Simulation summary

## clean CoSi2(111) with the surface stacking sequence Si/Co/Si, surface Co atom (bonded to 7 Si, and to Si of the adsorbate; 0.5 Å below the adsorbate-free surface's top heavy atom) beside reacted SiH3Cl (split into SiH3 (on Co and Si) and Cl (on Co and Si)), coverage 0.91 per nm²
RPBE ΔSCF on r2SCAN+rVV10 geometries results
remark: its lab check passed, but had no case like this; other products may be lower
Co 2p3/2 CLS relative to the substrate component: 0.28 eV

## Co(0001) (clean surface), surface Co atom (bonded to H and 9 Co; level with the adsorbate-free surface's top heavy atom; one of 2 alike) beside reacted SiHMe3 (split into C3H9Si (on Co) and H (on Co)), coverage 1.19 per nm²
PBEsol ΔSCF on r2SCAN+rVV10 geometries results
remark: its lab check passed, but had no case like this; other products may be lower; about the mean of a spin-split line
Co 2p3/2 CLS relative to the substrate component: -0.17 eV